InGaZnO4 (amorphous, quench rate = 270 K/ps), O atom (bonded to 1 In, 1 Ga and 2 Zn; 3.06 Å from the defect) at an O vacancy holding one H (charge +1; as H on metal; the missing O was bonded to 1 In and 2 Zn; nearest metals Zn at 1.8 Å, In at 2.2 Å, Zn at 2.3 Å, In at 2.8 Å and Ga at 3.1 Å) by r2SCAN meta-GGA (remark: such values missed their lab check; a learned potential made the glass; includes a lasting rearrangement of the glass) -> quadrupole coupling C_Q of ¹⁷O 2.12 MHz, field-gradient asymmetry η 0.69